Calculated properties

formula & symmetry & system & method & remark & isotropic hyperfine constant a of the ¹H nucleus [MHz] & ¹H dipolar hyperfine coupling T (A∥ = a$_{iso}$ + 2T) [MHz] & spin density integrated over the atom's Voronoi cell [electrons] \\
\hline
ferroelectric orthorhombic hafnia & - & H$_{\mathrm{i}}$–Ti$_{\mathrm{Hf}}$, charge 0, spin 1/2, about C1 symmetry, nucleus: H with 1 O at 0.97 Å, 1 Ti at 2.30 Å and 1 Hf at 2.43 Å, part of the defect, 2.3 Å from the atom with the most spin & DD-PBE0 on HSE06 geometries & the electron may be partly the host's own & 4.25 & 6.89 & 0.012 \\
rutile TiO2 & P42/mnm & Al on Ti's site next to interstitial H, charge -1, spin 1/2, about C1 symmetry, nucleus: H with 1 O at 0.98 Å, part of the defect, 5.56 Å from the atom with the most spin & PBEsol on HSE06 geometries & - & 0.00 & 0.27 & 0.000 \\
cubic indium(III) phosphide & F$\bar{4}$3m, cubic & H$_{\mathrm{i}}$–V$_{\mathrm{P}}$, charge +1, spin 1/2, about Cs symmetry, nucleus: H with 2 In at 2.03 Å, part of the defect, 3.34 Å from the atom with the most spin & PBEsol on HSE06 geometries & this charge is never the stable one & 40.6 & 2.18 & 0.085 \\
hexagonal La2O3 & P-3m1 & Y on La's site next to interstitial H, charge 0, spin 1/2, about Cs symmetry, nucleus: H with 6 O at 2.45 to 2.56 Å and 6 La at 2.72 to 2.77 Å, part of the defect and with the most spin & r²SCAN on HSE06 geometries & this charge is never the stable one & 1127 & 2.37 & 0.613 \\
alpha-Al2O3 & R-3c & Zn on Al's site next to interstitial H, charge +2, spin 1, about C1 symmetry, nucleus: H with 1 O at 0.99 Å, part of the defect, 2.93 Å from the atom with the most spin & PBEsol on HSE06 geometries & - & -0.40 & 1.64 & 0.001 \\
bixbyite indium(III) oxide & - & H$_{\mathrm{i}}$–F$_{\mathrm{i}}$, charge +1, spin 1/2, about C1 symmetry, nucleus: H with 1 O at 0.98 Å, part of the defect, 7.64 Å from the atom with the most spin & HSE06 & the defect's images may have set the spin's place & -0.04 & 0.39 & 0.000 \\